DFT results

With v2-sregTM, we obtain for the (001) surface of Ga2AsSb (space group P21) (10.9 Å film) an average DOS within approximately ±0.2 eV of the Fermi level of 0.353 states/eV per atom.
Calculations on the (010) face of Sc$_{6}$Se$_{2}$S$_{3}$ (space group C2/m) (thickness t = 5.5 Å) with DFT (PBEsol) yield an average DOS within approximately ±0.2 eV of the Fermi level of 0.890 states/eV per atom.
With hybrid DFT (HSE06), we obtain for the (100) face of Ir$_{8}$Co (space group I4/mmm) (thickness t = 4.0 Å) an average DOS within approximately ±0.2 eV of the Fermi level of 0.535 states/eV per atom, a spin polarisation in the vicinity of the Fermi level of 3.49 % and a max. atomic spin moment m$_{s}$ of 2.346 μB.
Calculations on RhZnSb (space group F-43m) with r2SCAN+D3(BJ) yield an average DOS within approximately ±0.2 eV of the Fermi level of 0.478 states/eV per atom and a mean Fermi velocity ⟨v$_{F}$⟩ of 8.701 10⁵ m/s.
With HISS, we obtain for the (100) surface of TiTa2W2Mo4 (space group C2/m) (19.2 Å film) an average DOS within approximately ±0.2 eV of the Fermi level of 0.491 states/eV per atom.
With DFT (PBEsol), we obtain for the (110) face of Mg$_{2}$CuAl (space group P4mm) (thickness t = 8.5 Å) an average DOS within approximately ±0.2 eV of the Fermi level of 0.438 states/eV per atom.
With DFT (r2SCAN), we obtain for the (110) face of Sr$_{3}$Rh$_{4}$Zn$_{2}$ (space group C2/m) (thickness t = 8.0 Å) an average DOS within approximately ±0.2 eV of the Fermi level of 0.760 states/eV per atom.
With BEEF-vdW, we obtain for the (001) face of Ta$_{2}$WMn (space group Pmma) (thickness t = 8.8 Å) an average DOS within approximately ±0.2 eV of the Fermi level of 0.815 states/eV per atom.
Calculations on the (110) face of TiMo$_{2}$Al (space group F$\bar{4}$3m) (thickness t = 8.8 Å) with hybrid DFT (HSE06) yield an average DOS within approximately ±0.2 eV of the Fermi level of 0.441 states/eV per atom.
Calculations on the (100) face of YFeSi (space group P4/nmm) (thickness t = 6.0 Å) with PBEsol+SOC yield an average DOS within approximately ±0.2 eV of the Fermi level of 0.978 states/eV per atom, a max. atomic spin moment m$_{s}$ of 1.300 μB and a largest single-atom μ$_{orb}$ (magnitude) of 0.045 μB.
Calculations on Sc3Zn2Ga (space group P4/mmm) with hybrid DFT (HSE06) yield an average DOS within approximately ±0.2 eV of the Fermi level of 0.512 states/eV per atom.
Calculations on the (100) face of RuNiCuAl$_{2}$ (space group I4mm) (thickness t = 7.4 Å) with DFT (PBEsol) yield an average DOS within approximately ±0.2 eV of the Fermi level of 0.595 states/eV per atom.
Calculations on the (110) face of Ta$_{4}$Nb$_{2}$C$_{5}$ (space group C2/m) (thickness t = 9.0 Å) with hybrid DFT (HSE06) yield an average DOS within approximately ±0.2 eV of the Fermi level of 0.374 states/eV per atom.
With DFT (PBEsol), we obtain for the (11$\bar{2}$0) face of SrIrZn$_{2}$ (space group R$\bar{3}$m) (thickness t = 6.4 Å) an average DOS within approximately ±0.2 eV of the Fermi level of 0.450 states/eV per atom.
With DFT (PBEsol), we obtain for TiCu3 (space group P63/mmc) an average DOS within approximately ±0.2 eV of the Fermi level of 0.983 states/eV per atom, a Hill shear modulus of 40.40 GPa, a Young's modulus E in the Hill approximation of 111.6 GPa, an elastic stiffness c11 of 196.1 GPa, an elastic stiffness c12 of 158.0 GPa and an elastic stiffness c13 of 104.1 GPa.
With hybrid DFT (HSE06), we obtain for the (100) face of Ti$_{6}$MoCu (space group I4/mmm) (thickness t = 8.6 Å) an average DOS within approximately ±0.2 eV of the Fermi level of 0.449 states/eV per atom.
With hybrid DFT (HSE06), we obtain for the (100) face of Au$_{2}$InSn (space group Pmmn) (thickness t = 4.2 Å) an average DOS within approximately ±0.2 eV of the Fermi level of 0.399 states/eV per atom.
With DFT (PBEsol), we obtain for the (0001) surface of Ba3Sr3Ca (space group P63/m) (13.7 Å film) an average DOS within approximately ±0.2 eV of the Fermi level of 1.544 states/eV per atom.
Calculations on the (101) surface of Sc5IrNi4 (space group P4/mmm) (9.2 Å film) with HSEsol+SOC yield an average DOS within approximately ±0.2 eV of the Fermi level of 0.442 states/eV per atom.
With hybrid DFT (HSE06), we obtain for the (11-20) surface of Ta4AuC2As (space group P-6m2) (4.8 Å film) an average DOS within approximately ±0.2 eV of the Fermi level of 0.465 states/eV per atom.
With DFT (r2SCAN), we obtain for the (100) face of HfPd$_{2}$Si$_{2}$ (space group I4/mmm) (thickness t = 3.9 Å) an average DOS within approximately ±0.2 eV of the Fermi level of 0.402 states/eV per atom.
With DFT (LDA), we obtain for NbW$_{4}$Mo (space group C2/m) an average DOS within approximately ±0.2 eV of the Fermi level of 0.419 states/eV per atom.
With DFT (r2SCAN), we obtain for a (001) film of Au3Ag4 (about 12 Å thick, with Cd for the outermost Ag) an average DOS within approximately ±0.2 eV of the Fermi level of 0.270 states/eV per atom.
Calculations on the (100) face of RuCo$_{2}$Ni$_{2}$ (space group C2/m) (thickness t = 3.6 Å) with DFT (PBEsol) yield an average DOS within approximately ±0.2 eV of the Fermi level of 1.508 states/eV per atom, a spin polarisation in the vicinity of the Fermi level of -51.32 % and a max. atomic spin moment m$_{s}$ of 1.700 μB.